r2SCAN+rVV10 gives the band of the Hf-O stretch of OH bonded to Hf (mixed with the bend of OH bonded to Hf; the higher in wavenumber of 2 such; one mode per cell) at the reacting site before the step Hf-O-H* + HfCl4 → Hf-O-HfCl3* + HCl (earlier: HfCl4 binds at O-H and loses Cl as HCl, then H2O replaces the grafted group's Cl with OH, releasing HCl (three times)) on hydroxylated (101) face of α-cristobalite SiO2 with 4.9 OH nm⁻² present as single silanols (cell area 1.6 nm²) (remark: not checked against measurements; less sure, as it couples to atoms that were held) an integrated IR absorption intensity per cell, polarised along the surface normal of 0.7 km/mol.